AuAg (space group P21/m, monoclinic) was studied in GGA-PBEsol, where its density equals 15.06 g/cm3, its average distance from each atom to its closest neighbor equals 2.849 Å, its length of lattice vector a equals 2.849 Å, its lattice parameter b equals 4.734 Å, its c-axis lattice parameter equals 4.984 Å and its ∠(a, c) of the conventional cell equals 90.43 °.
V3Cr3Sb2 (space group R32) was studied in r²SCAN (remark: doubtful: a missing or small moment may come from starting with too little spin, or none), where its density equals 8.189 g/cm3, its average distance from each atom to its closest neighbor equals 2.476 Å, its length of lattice vector a equals 6.812 Å, its c-axis lattice parameter equals 8.360 Å and its mean bond length between the Cr site and its 14 nearest neighbours equals 2.803 Å.
Cr2PtPdNi2 (space group P4/mmm, tetragonal) was studied in r²SCAN (remark: not the ground state; doubtful), where its density equals 11.73 g/cm3, its average distance from each atom to its closest neighbor equals 2.492 Å, its length of lattice vector a equals 2.605 Å, its c-axis lattice parameter equals 10.90 Å and its mean bond length between the Cr site and its 12 nearest neighbours equals 2.574 Å.
Zr6GeBi2 (space group P-6, hexagonal) was studied in r²SCAN, where its density equals 8.377 g/cm3 and its average distance from each atom to its closest neighbor equals 2.865 Å.
Hf4Si2CO (space group P-3m1, trigonal) was studied in r²SCAN, where its density equals 11.04 g/cm3, its average distance from each atom to its closest neighbor equals 2.399 Å, its length of lattice vector a equals 3.182 Å, its c-axis lattice parameter equals 13.69 Å and its mean bond length between the O site and its 6 nearest neighbours equals 2.318 Å.
MgIn2Se4 (space group P-42m) was studied in HSE06+D3, where its density equals 4.794 g/cm3, its average distance from each atom to its closest neighbor equals 2.578 Å, its length of lattice vector a equals 5.783 Å, its c-axis lattice parameter equals 5.901 Å and its minimum distance from In to any other atom equals 2.594 Å.
CrPSe4 (space group C2/m, monoclinic) was studied in r2SCAN+rVV10, where its density equals 5.153 g/cm3, its average distance from each atom to its closest neighbor equals 2.452 Å, its length of lattice vector a equals 12.27 Å, its lattice parameter b equals 3.426 Å, its c-axis lattice parameter equals 6.207 Å and its ∠(a, c) of the conventional cell equals 99.89 °.
Mg3HgZnTe5 (space group R3m) was studied in HSE, where its density equals 4.905 g/cm3, its average distance from each atom to its closest neighbor equals 2.760 Å, its length of lattice vector a equals 4.539 Å, its c-axis lattice parameter equals 55.60 Å and its mean bond length between the Te site and its 4 nearest neighbours equals 2.780 Å.
Within rev-vdW-DF2, NbPtS2Se2 (space group Pm, monoclinic) is found to have a density of 6.919 g/cm3, an average distance from each atom to its closest neighbor of 2.474 Å, a length of lattice vector a of 5.875 Å, a lattice parameter b of 3.517 Å, a c-axis lattice parameter of 5.925 Å and a ∠(a, c) of the conventional cell of 90.69 °.
Within r²SCAN, CaPt2GaSn (space group P4/nmm) is found to have a density of 9.989 g/cm3, an average distance from each atom to its closest neighbor of 2.732 Å, a length of lattice vector a of 4.340 Å, a c-axis lattice parameter of 10.92 Å and a mean bond length between the Sn site and its 5 nearest neighbours of 2.647 Å.
MnSnS3 (space group P21/m, monoclinic) (antiferromagnetic order between adjacent (010) planes) was studied in rev-vdW-DF2, where its density equals 3.902 g/cm3 and its average distance from each atom to its closest neighbor equals 2.385 Å.
Within GGA-PBEsol, Fe2CdSi (space group P4/mmm, tetragonal) is found to have a density of 8.322 g/cm3, an average distance from each atom to its closest neighbor of 2.453 Å, a length of lattice vector a of 2.776 Å, a c-axis lattice parameter of 6.530 Å and a mean bond length between the Cd site and its 14 nearest neighbours of 2.854 Å.
C4H9PO4Te (space group Pc, monoclinic) was studied in HSE06+D3, where its density equals 2.043 g/cm3, its average distance from each atom to its closest neighbor equals 1.262 Å, its length of lattice vector a equals 7.754 Å, its lattice parameter b equals 5.229 Å, its c-axis lattice parameter equals 13.19 Å and its ∠(a, c) of the conventional cell equals 121.8 °.
SrTlO6Cl (space group P312, trigonal) was studied in HSE (remark: doubtful: two programs disagree under PBEsol), where its density equals 5.729 g/cm3, its average distance from each atom to its closest neighbor equals 1.824 Å, its length of lattice vector a equals 5.271 Å and its mean bond length between the Cl site and its 6 nearest neighbours equals 1.665 Å.
CoGaO3 (space group P63/mmc, hexagonal) was studied in r²SCAN, where its density equals 6.057 g/cm3, its average distance from each atom to its closest neighbor equals 1.912 Å, its length of lattice vector a equals 3.093 Å, its c-axis lattice parameter equals 11.69 Å and its mean bond length between the Co site and its 6 nearest neighbours equals 1.996 Å.
Hf5Pd2 (space group I4/mmm) was studied in r²SCAN, where its density equals 13.12 g/cm3, its average distance from each atom to its closest neighbor equals 2.891 Å, its length of lattice vector a equals 3.317 Å, its c-axis lattice parameter equals 25.43 Å and its average Hf-site bond length (first coordination sphere) equals 3.198 Å.
Within r²SCAN, TiNiSi3 (space group Cmmm, orthorhombic) is found to have a density of 4.483 g/cm3, an average distance from each atom to its closest neighbor of 2.281 Å, a length of lattice vector a of 3.825 Å, a lattice parameter b of 20.09 Å, a c-axis lattice parameter of 3.679 Å and a mean bond length between the Ti site and its 14 nearest neighbours of 2.894 Å.
Within r²SCAN, CrFeB2 (space group Cmcm, orthorhombic) is found to have a density of 6.396 g/cm3, an average distance from each atom to its closest neighbor of 1.955 Å, a length of lattice vector a of 2.943 Å, a lattice parameter b of 9.563 Å, a c-axis lattice parameter of 4.777 Å and a mean bond length between the Cr site and its 14 nearest neighbours of 2.370 Å.
Nb6Mg3Ag (space group Amm2) was studied in r²SCAN, where its density equals 6.478 g/cm3, its average distance from each atom to its closest neighbor equals 2.835 Å, its length of lattice vector a equals 4.771 Å, its lattice parameter b equals 4.770 Å, its c-axis lattice parameter equals 16.63 Å and its mean bond length between the Mg site and its 14 nearest neighbours equals 3.162 Å.
Within r²SCAN, Al2SSeTe (space group P1) (P1 order with 62% unlike pairs) is found to have a density of 3.635 g/cm3, an average distance from each atom to its closest neighbor of 2.376 Å, a length of lattice vector a of 6.903 Å, a lattice parameter b of 7.002 Å and a c-axis lattice parameter of 8.762 Å.
Mg2Sc2Mn (space group I4/mmm, tetragonal) was studied in GGA-PBEsol, where its density equals 3.243 g/cm3, its average distance from each atom to its closest neighbor equals 2.861 Å, its length of lattice vector a equals 3.165 Å, its c-axis lattice parameter equals 19.77 Å and its mean bond length between the Mn site and its 8 nearest neighbours equals 2.691 Å.
Si5S6 (space group C2/m, monoclinic) was studied in r²SCAN, where its density equals 2.771 g/cm3, its average distance from each atom to its closest neighbor equals 2.344 Å, its length of lattice vector a equals 6.226 Å, its lattice parameter b equals 10.75 Å, its c-axis lattice parameter equals 6.263 Å and its ∠(a, c) of the conventional cell equals 108.0 °.
Within r²SCAN, LiZrCoPb (space group P42/mmc, tetragonal) is found to have a density of 9.114 g/cm3 and an average distance from each atom to its closest neighbor of 2.783 Å.
Within r²SCAN, Pt2Tl3 (space group P-3m1, trigonal) is found to have a density of 14.92 g/cm3, an average distance from each atom to its closest neighbor of 2.805 Å, a length of lattice vector a of 4.794 Å, a c-axis lattice parameter of 5.608 Å and an average Tl-site bond length (first coordination sphere) of 3.081 Å.